Computed values

At the DFT (PBEsol) level, TlP5 in Pmc21 shows a computed largest energy gap near the Fermi level of 0.977 eV and a computed electronic gap between occupied and empty levels of 0.977 eV.

At the HSE06 hybrid DFT level, a Br atom occupying a F lattice site (BrF) in RbH₂OF in Pnma (substitution level 1/8) shows a substitution energy of 2.35 eV.

According to DFT (PBEsol), a (0 1 0)-oriented surface of Mg₄La₂IrRh intermetallic in Amm2 (d_slab = 6.2 Å) has a specific surface energy of 1.04 J m⁻².

At the DD-PBE0 level, BaCN2 in R-3c shows a computed largest energy gap near the Fermi level of 4.536 eV and a computed electronic gap between occupied and empty levels of 4.536 eV.

According to HSE06 hybrid DFT, the (100) surface of Y3InS in Cmcm (7.8 Å film) has a computed bandgap energy of 0.00 eV.

According to WC, scandium cobalt iron silicide (ScCoFeSi₂) in I-4m2 has a N(E) within ~0.4 eV of EF of 0.622 states/eV per atom.

At the PBEsol+D3 level, a (0 1 0)-oriented surface of RbSnCl₃ (rubidium tin trichloride) in Amm2 (d_slab = 11.4 Å) (remark: doubtful: it includes the strain energy of another functional's geometry) shows a specific surface energy of 0.12 J m⁻².

According to DFT (PBEsol), a (1 0 0)-oriented surface of PdAg₃ intermetallic in Pmmn (d_slab = 9.3 Å) has a vacuum work function of 4.77 eV.

At the DFT-LDA level, a neutral O vacancy (VO) in potassium scandium ruthenium oxide (K₂ScRuO₆) in Fm-3m (40-site supercell, all Δμ = 0 relative to the elemental phases) (remark: doubtful: it includes the strain energy of another functional's geometry) shows a formation enthalpy of 2.28 eV.

According to DFT (PBEsol), the (10-10) surface of Hf6PtTe2 in P-62m (13.2 Å film) has a vacuum work function of 3.88 eV.

At the HSE06 hybrid DFT level, gallium bismuth sulfide (GaBiS₂) in R-3m shows a computed bandgap energy of 0.00 eV.

According to WC, a (1 0 0)-oriented surface of TiAl₆ intermetallic in C2/m (d_slab = 9.5 Å) has a N(E) within ~0.2 eV of EF of 0.594 states/eV per atom.

According to r2SCAN meta-GGA, Mg3Te2Se in Immm has a directional harmonic mean hole mass ⟨1/mh*⟩⁻¹ of 0.512 m_e, a Voigt–Reuss–Hill shear modulus of 36.61 GPa, an E_Hill of 89.59 GPa, a ΔE_mix vs. Fm-3m MgSe and Fm-3m MgTe of 25.28 meV/atom, a Hill-averaged Poisson ratio of 0.224 and a polycrystalline P-wave velocity of 4.717 km s⁻¹.

According to r2SCAN meta-GGA, a Si atom occupying an Al lattice site (SiAl) in Ta₂NiAl₃ intermetallic in R-3m (substitution level 1/12) has a cell length a of 5.062 angstrom, a unit-cell edge length c of 11.73 angstrom, a ⟨dNN⟩ (dopant site, 6-fold coordination) of 2.481 angstrom and a relative change in mean atomic volume of -1.002 %.

According to DFT (PBEsol), B1 neptunium antimonide has a magnetic moment of 1.96 μ_B/atom.

According to DFT (PBEsol), a Zn atom occupying an As lattice site (ZnAs) (9-fold site) in calcium palladium arsenide (CaPd₆As₄) in P-6m2 (substitution level 1/12) has a substitution energy of -0.60 eV.

According to r2SCAN meta-GGA, a neutral Te vacancy in ZnCr2Te4 in Fd-3m (28-atom cell, from the pure elements) has a formation enthalpy of 2.42 eV.

According to MS1, a (1 0 0)-oriented surface of tantalum vanadium oxide (TaVO₅) in P4/n (d_slab = 13.6 Å) (remark: doubtful: it includes the strain energy of another functional's geometry) has a specific surface energy of 0.69 J m⁻².

According to DFT (PBEsol), Y3Zn2Ga in P-3m1 has a cell length a of 4.979 angstrom and a unit-cell edge length c of 6.103 angstrom.

According to HSE06 hybrid DFT, a (110)-oriented film of TiAg₂Al intermetallic (thickness of about 8 Å, with substitution of the outermost Ti by W) (remark: doubtful) has a N(E) within ~0.2 eV of EF of 0.635 states/eV per atom.

At the r²SCAN+rVV10 level, a (11-20)-oriented surface of Hf₂NiCu₃Al₂ intermetallic in P3m1 (d_slab = 10.4 Å) shows a computed bandgap energy of 0.00 eV.

According to r2SCAN meta-GGA, P substituting for Sb in CuSbSnS4 in Imma (1 in 4) (remark: doubtful: this method may have relaxed the cell to another structure than the given one) has a substitution energy of 0.58 eV.

According to PET-MAD-S 1.6 (machine-learned potential), a neutral Ga vacancy (VGa) (4-fold site) in Sr₃Zn₈Ga₃ intermetallic in C2/m (28-site supercell, all Δμ = 0 relative to the elemental phases) (remark: doubtful: a label or description may not fit the structure that was computed) has a formation enthalpy of 1.19 eV.

At the HISS level, a sheet of CoTeI shows an IP of 5.57 eV.

At the r²SCAN+rVV10 level, a (0 0 1)-oriented surface of FeRh₂Al₈ intermetallic in Immm (d_slab = 5.3 Å) (remark: not the ground state; doubtful) shows a magnetic moment of 0.08 μ_B/atom.

According to r2SCAN meta-GGA, 1T-hafnium ditelluride in P-3m1 has a N(E) within ~0.4 eV of EF of 0.192 states/eV per atom.

According to DFT (PBEsol), the (100) surface of HfZr4C4 in I4/m (11.1 Å film) has a vacuum work function of 3.30 eV.

At the r2SCAN meta-GGA level, TiV₃In₂ intermetallic in Amm2 shows a computed bandgap energy of 0.00 eV.

At the r²SCAN+SOC level, a (0001)-oriented surface of Ta₂W₅ intermetallic in R-3m (d_slab = 12.9 Å) shows a vacuum work function of 4.23 eV.

At the SOGGA level, a (1 0 0)-oriented surface of calcium iridium iron germanide (CaIrFeGe₂) in I-4m2 (d_slab = 4.1 Å) (remark: doubtful: it includes the strain energy of another functional's geometry) shows a specific surface energy of 1.52 J m⁻².

At the r²SCAN+D3(BJ)-ATM level, a Sb atom occupying a S lattice site (SbS) in Rb₂Cu₂STe in Amm2 (substitution level 1/6) shows a net spin magnetic moment per cell of 1 Bohr magnetons and a maximum local spin moment of 0.227 Bohr magnetons.

At the r2SCAN meta-GGA level, the (010) surface of brookite TiO2 in Pbca (4.6 Å film) shows an average nearest-neighbor distance of 1.826 angstrom, a vertical distance between the film's topmost and bottommost nuclei of 3.940 angstrom and a shortest interatomic distance of 1.810 angstrom.